- oxygen interstitial in low-density a-InGaZnO4 with a density of 4.75 g cm⁻³, at a site where it rests at charge 0 as a peroxide ion, with O bonded to Zn at 1.96 Å, Ga at 2.13 Å, and O bonded to Zn at 2.02 Å, In at 2.16 Å, Fermi level at the conduction band minimum, against ½O2: DD-PBE0 (remark: a learned potential made the glass; not checked against measurements, and a related check on crystals missed; one site in one model) charged-state formation energy (q = 0) 0.88 eV, charged-state formation energy (q = -2) -2.22 eV